copper (Fm-3m, No. 225), substitutional Ru-P pair (both on Cu sites), 108-site supercell, 3.63 Å apart, on lattice sites 3.57 Å apart, sharing 4 host neighbours by r²SCAN → shortest P-Cu distance 2.52 Å, displacement of P off the lattice site 0.01 Å